formula, symmetry, method, mean distance from the Gd site to its 6 nearest neighbours [Å]
Gd2GaAlO6, Cm, DFT-PBEsol, 2.334